Computed values

Crystal & Symmetry & Functional & Result \\
\hline
Ba2CrWO6 & I4/mmm & r2SCAN+U & bulk modulus 127 GPa \\
PdAgNa$_{2}$F$_{6}$ & P1 & DFT (r2SCAN) & 300 K effective density of valence-band states N$_{V}$ 4e+19 cm⁻³; separation of the two highest valence bands in the VBM spin channel 1.09 eV; absolute VBM↑–VBM↓ separation 0.62 eV \\
Fe$_{2}$GdB$_{2}$ & I4/mmm & DFT (r2SCAN) & electric field gradient (EFG) V$_{zz}$ at gadolinium nuclei -17.0 ×10²¹ V/m²; (V$_{xx}$ − V$_{yy}$)/V$_{zz}$ at the Gd site 0.00; magnitude of the Gd quadrupole coupling constant 523 MHz; highest NQR transition frequency for Gd 261 MHz; electric field gradient (EFG) V$_{zz}$ at iron nuclei 0.34 ×10²¹ V/m²; (V$_{xx}$ − V$_{yy}$)/V$_{zz}$ at the Fe site 0.00 \\
PdRuBr6 & C2/m & r2SCAN+rVV10 & calculated smallest direct band-gap energy E$_{g}$,dir 0.62 eV \\
GaAuV & P4/nmm & DFT (r2SCAN) & net magnetic moment μ 0.0 Bohr magnetons per atom \\
Cr$_{2}$YC$_{2}$ & Fddd & DFT (r2SCAN) & ρλ figure of merit along the worst transport axis 45.2 ×10⁻¹⁶ Ω m² \\
InMgYCl$_{6}$ & P$\bar{3}$1c & r2SCAN+rVV10 & avg. Bader charge (Y) 2.18 e; avg. Bader charge (Mg) 1.74 e; avg. Bader charge (In) 0.85 e; avg. Bader charge (Cl) -0.80 e \\
BaSi6ON8 & Imm2 & DFT (r2SCAN) & single-crystal elastic constant C11 291 GPa; single-crystal elastic constant C12 132 GPa; single-crystal elastic constant C13 74.1 GPa; single-crystal elastic constant C22 409 GPa; single-crystal elastic constant C23 82.3 GPa; single-crystal elastic constant C33 362 GPa \\